crystal & symmetry & system & theory & remark & result & experiment \\
\hline
chromium & Im$\bar{3}$m, cubic & - & PBE & doubtful & lattice constant a 2.848 Å; crystallographic density D$_{x}$ 7.471 g/cm³; ⟨d$_{NN}$⟩ 2.467 Å; average distance d$_{avg}$ from Cr to the 8 nearest atoms 2.467 Å & a = 2.88 Å (bulk), density = 7.2 g/cm³ (bcc, 293 K) \\
O6 Re1 W1 & P4/mmm, tetragonal & Nb-on-W substitution ($\mathrm{Nb_{W}}$), substituted fraction x = 1/4 & PBE & - & lattice constant a 3.817 Å; lattice parameter c 7.646 Å; average of the 6 shortest interatomic distances from the doping site 1.962 Å; ΔV$_{atom}$/V$_{atom}$ 0.952 % & - \\